Computed values

compound & system & functional & maximum Br–Al–N valence angle [deg] \\
\hline
gaseous AlBr3(py)⁺ & doublet, cation of: tribromo(pyridine)aluminium & ωB97X-D3(BJ) & 113 \\